an isolated Bi atom adsorbed at the B-type ledge of Ti(0001) (triangular microfacet geometry) was studied in DFT-PBEsol (remark: the same calculation in r2SCAN+rVV10 missed its lab check on metal adatoms), where its Ead at the lower side of the step edge (isolated-atom reference, negative = stable) equals -4.945 eV.
Within rev-vdW-DF2, the band of the Si-Cl stretch of Cl bonded to Si (one mode per cell) at the reacting site before the step Cl* + H* → HCl(g) (at neighbouring atoms of two dimers in one row (Si-Cl and Si-H)) on otherwise clean Si0.75Ge0.25(001)-2×1 (2.4 nm² cell) is found to have a mean length of the bonds involved in the stretch of 2.114 angstrom.
Within optB88-vdW//rev-vdW-DF2, the reaction Ni(CH2CHCH2)(Cp)* → Ni(CH2CHCH)(Cp)* + H* on Ni/Si-terminated NiSi(111) precovered with 2.6 N(CH3)2 per nm² (1.16 nm² cell) (remark: the same calculation in rev-vdW-DF2 missed its lab check on clean surfaces' barriers; the layer rearranges into a higher form than its reference, and a lower one may exist; the barrier may be too low, as DFT didn't follow the whole path; any barrier to entering the layer is left out) is found to have an apparent activation barrier, referenced to the gas-phase reactant of -0.19 eV.
Within r2SCAN+rVV10 on r2SCAN geometries, the recoil ejection of GeF from the surface of pristine Ge(100) in the p(2×2) buckled-dimer reconstruction after an uptake of 3.1 F atoms nm⁻² (kick along the outward normal to the group GeF as a whole, which has 3 Ge-Ge bonds to the surface and whose Ge lies 1.67 Å below the highest atom, 1.28 nm² cell at 0 K) (remark: the same calculation in r2SCAN missed its lab check on differences between elements' cohesive energies) is found to have an energy to remove a neutral GeF fragment to infinity without any relaxation of 4.72 eV.
a single Sn adatom on monolayer MoSe2 (unreacted with the surface) was studied in HSE06+D3(BJ)//r2SCAN+rVV10 (remark: the same calculation in r2SCAN+rVV10 missed its lab check), where its binding energy relative to the free atom (positive = bound) equals 1.32 eV.
Within DD-r2SCAN, interstitial O in cubic Y2O3 (space group Ia-3) (net spin 1 μB at charge +1 and 0 μB at charge 0) (remark: the host also self-traps holes; such values missed their lab check) is found to have a vertical photoionization energy for hole emission from charge state +1 of 3.13 eV.
the product complex of the gas-phase oxygen transfer NbHCp2 + N2O → NbH(O)Cp2 + N2 (triplet) was studied in PW6B95-D3(BJ)//ωB97X-D3(BJ) (remark: not checked against measurements), where its 298 K enthalpy referenced to the isolated reactants equals -164.3 kJ mol⁻¹.
Within DD-PBE0 on HSE06 geometries, the complex formed by In-site Mg and In-site Zn in bixbyite indium oxide (space group Ia-3) (charge -1, spin 1/2, on the In site with 6 O at a mean 2.18 Å and the In site with 6 O at a mean 2.19 Å, about C1 symmetry, nucleus: In with 6 O at 2.15 to 2.20 Å, 2.17 Å from the atom with the most spin) (remark: this charge is never the stable one; the isotropic part lacks core polarization) is found to have a ¹¹⁵In isotropic hyperfine constant of -112 MHz and an axial hyperfine parameter b for indium-115 (with A∥ = a + 2b) of -2.87 MHz.
Within r2SCAN+rVV10 on rev-vdW-DF2 geometries, an ordered monolayer of the carboxylic acid C7HF5O2 (R-COOH → RCOO* + ½ H2, R = pentafluorophenyl) on clean Ag(111) (3.97 molecules per nm², 2 per cell) (remark: this kind of calculation missed its lab check; such changes were mostly too negative) is found to have a work function shift ΔΦ on coating of 1.09 eV.
Al(CH3CH(CH2)CH3)2(dmap) adsorbed on Al-terminated Ni2Al3(10-11) (dmap: 1-dimethylamino-2-propoxide) was studied in rev-vdW-DF2, where its shortest bond between an Al atom of the adsorbate and an Al atom of the surface equals 2.72 angstrom, its shortest O–Al bond length between adsorbate and surface equals 1.88 angstrom, its shortest N–Al bond length between adsorbate and surface equals 2.23 angstrom, its intra-adsorbate Al–C bond length equals 2.02 angstrom, its longest C-C bond length in the adsorbate equals 1.54 angstrom and its intra-adsorbate Al–O bond length equals 1.93 angstrom.
Within DFT-r2SCAN, an ordered alloy with Rh on 1 of 16 Cu sites in Cu (space group Fm-3m) (neutral Cu15Rh cell of symmetry Im-3m, in tension along [110], other stresses relaxed) is found to have a Cauchy stress at 1% tensile strain of 1.52 GPa, a Cauchy stress at 2.5% tensile strain of 3.32 GPa, a Cauchy stress at 5% tensile strain of 5.17 GPa, a Cauchy stress at 6.2% tensile strain of 5.59 GPa, a Cauchy stress at 7.5% tensile strain of 5.73 GPa and a Cauchy stress at 8.8% tensile strain of 5.52 GPa.
(0001)-oriented wurtzite AlN between shorted (001)-oriented nickel electrodes (8 cation planes thick, fcc Ni strained to fit the film, abrupt single-domain model) was studied in PBEsol on r2SCAN+rVV10 geometries (remark: the same calculation in HSE06 missed its lab check; the electrode is strained by up to 5.8%), where its n-type SBH (polarization away from the interface) equals 2.53 eV, its electron barrier height for polarization directed toward the interface equals 2.64 eV, its EF − EV at the interface that the polarisation points away from equals 1.69 eV and its hole barrier height for polarization directed toward the interface equals 1.58 eV.
The complex formed by Si-site Mg and antisite Si on the C sublattice in 4H-silicon carbide (on the hexagonal site of Si and the quasi-cubic site of C, net spin 2 μB at charge +2 and 1 μB at charge +1, in a metastable form at charge +2) was studied in HSE06 + one-dimensional multiphonon theory (remark: it has rearranged away from the named sites; one charge is never the lowest (negative U); from an extrapolated curve; other routes probably dominate; such values missed their lab check badly, and real capture can be far faster), where its electron trapping cross-section at 300 K, direct multiphonon mechanism, trap charge +2 before capture equals 5.7e-24 cm², its electron trapping cross-section at 150 K, direct multiphonon mechanism, trap charge +2 before capture equals 1.5e-24 cm², its electron trapping cross-section at 450 K, direct multiphonon mechanism, trap charge +2 before capture equals 3e-23 cm², its nonradiative electron capture coefficient at 300 K, direct multiphonon emission, for a center initially in charge state +2 equals 1.1e-16 cm³/s and its apparent activation energy for thermally activated electron capture, from σn(T) near 300 K, capture at charge +2 equals 0.08 eV.
Within DFT-r2SCAN, (V_O + S) near the interface of amorphous SiO2 with overlying orthorhombic Hf0.5Zr0.5O2(100) (0.3 Å into the orthorhombic Hf0.5Zr0.5O2 from interface 1) (remark: one site in one model; one charge is only metastable; the same calculation in HSE06 missed its lab check) is found to have a (0/-1) charge transition level above the VBM of orthorhombic Hf0.5Zr0.5O2 of 4.56 eV.
thermal ALD of Mo on Mo(111) from Mo(C6H6)2, then O2 (doses: 10 Pa for 2 s then 100 Pa for 10 s, with 5 s purges) was studied in a mean-field microkinetic model on rev-vdW-DF2 (worse than guessing on published processes) (remark: this model missed its lab check; the growth of metal is probably false, as such processes give oxides; the model has no sink for the precursor's carbon, so any that stays limits growth; saturation is unsure, as dense layers rebuild the surface; self-limited growth), where its net Mo growth per cycle at 300 °C equals 1.6 atoms/nm² and its net Mo growth per cycle at 400 °C equals 1.7 atoms/nm².
Ta-site Ni in N6 Ta5 (space group P63/mcm) (the lowest of the inequivalent sites) was studied in DFT-r2SCAN (remark: not checked against measurements; the ideal crystal is unstable in this method), where its Ni impurity formation energy, referenced to bulk Ni and bulk Ta equals 1.45 eV.
Within DD-r2SCAN, vanadium (V, which isn't a vacancy) on Ge's site in rutile GeO2 (space group P42/mnm) (in its lowest form at each charge) (remark: the supercell may bias an open shell's anisotropy; not checked against measurements) is found to have a rate of change of formation energy with (001) in-plane biaxial tensile strain at charge 0 of -6 meV/% and a formation energy change per unit tensile strain under [100] uniaxial stress, defect charge 0 of -2 meV/%.
Within finite-field PBEsol, those unreacted Si-H bonds that were held in place (7 per cell) around the step SiHCl3(g) → SiHCl2* + Cl* (at two bonded surface atoms (bare Si and bare Si)) on otherwise H-covered Si(110) (1.3 nm² cell) (remark: not checked against measurements; the product may have lower forms; each bond is taken as a local mode) is found to have a total IR absorption intensity of these bonds' stretches in the step's product state (E-field along the surface normal) of 31 km/mol.
Within transition-state theory on RPBE with r2SCAN+rVV10's prefactor, an isolated Si adatom on Ir(100) (remark: the same calculation in r2SCAN+rVV10 missed its lab check on barriers) is found to have a hop frequency per pathway in the easiest direction at 25 °C of 1.2e-07 s⁻¹, a hop frequency per pathway in the easiest direction at 100 °C of 0.0012 s⁻¹, a hop frequency per pathway in the easiest direction at 250 °C of 42 s⁻¹ and a hop frequency per pathway in the easiest direction at 400 °C of 14000 s⁻¹.
Within binary-encounter-Bethe (BEB) theory on Hartree-Fock orbitals with an ωB97M-V threshold, gaseous InH2(NHMe) (name: dihydrido(methylamido)indium) (remark: this method missed its lab check) is found to have a peak value of the total electron ionisation cross-section Q_ion of 10.3 Å².
Within DFT-HSE06, ScPtGa (space group Pnma) (remark: not checked against measurements) is found to have a total Fermi surface area, summed over both spins of 22.0 Å⁻², a vF (Fermi-surface average) of 7.27 ×10⁵ m/s and a density of states at the Fermi level of 0.353 states/(eV atom).
The complex formed by Al-site Y and Al-site Y in α-alumina (space group R-3c) (charge +1, spin 1/2, about C1 symmetry, nucleus: Al with 6 O at 1.85 to 1.97 Å, 1.88 Å from the atom with the most spin) was studied in DFT-HSE06 (remark: the isotropic part lacks core polarization), where its smallest-magnitude principal value of the ²⁷Al hyperfine tensor equals -13.0 MHz, its principal ²⁷Al hyperfine coupling of second-largest magnitude equals -15.1 MHz and its principal ²⁷Al hyperfine coupling of largest magnitude equals -15.8 MHz.
Within DFT-r2SCAN, a substitutional fluorine impurity (F_O) in an amorphous oxide of In and Zn in the atomic ratio 5:1 (mean over sites) (remark: a learned potential made the glass; not checked against measurements; the sites that gave a value needn't be typical; some of the neutral vacancies are shallow in r2SCAN, and may ionise in a larger cell) is found to have a Fermi level, counted upwards from the conduction band minimum, at which the ion takes two electrons and parts into a neutral O vacancy and a distant ion (charge +1) of 1.25 eV.
the elementary step *ZnF + *H → *Zn + *HF over Pt(111) was studied in harmonic transition-state theory on optB88-vdW//rev-vdW-DF2 (remark: the same calculation in rev-vdW-DF2 missed its lab check on barriers; the path's real top is probably higher; only an estimate, as no saddle converged), where its log10 k_fwd (s⁻¹ per site, unit coverages) at 200 °C equals 6.6, its log10 k_fwd (s⁻¹ per site, unit coverages) at 300 °C equals 8.1, its log10 k_fwd (s⁻¹ per site, unit coverages) at 400 °C equals 9.1 and its log10 kb (s⁻¹ per site, unit coverages) at 300 °C equals 13.1.